First-principles data

non-crystalline InGaZnO4, O atom (bonded to 1 In and 3 Zn at 1.93 to 2.36 Å), no defects, quench #8 | r²SCAN (remark: such values missed their lab check; a learned potential made the glass) | ¹⁷O quadrupole coupling constant (C_Q): 1.85 MHz | η_Q: 0.76
amorphous InGaZnO_x (In/Ga/Zn molar ratio 3/1/2), O atom (bonded to 2 In, 1 Ga and 1 Zn; 2.73 Å from the defect) at interstitial H (charge +1; as a hydroxyl; nearest metals Zn at 2.3 Å, Ga at 2.4 Å, Zn at 2.7 Å, In at 2.8 Å and Ga at 2.9 Å) | LAK on r2SCAN geometries (remark: such values missed their lab check; a learned potential made the glass) | ¹⁷O quadrupole coupling constant (C_Q): 3.31 MHz
a-In-Zn-O (cation ratio In:Zn = 1:3), O atom (bonded to 2 In and 2 Zn at 2.02 to 2.30 Å), no defects, quench #4 | r²SCAN (remark: such values missed their lab check; a learned potential made the glass) | ¹⁷O quadrupole coupling constant (C_Q): 2.13 MHz | η_Q: 0.67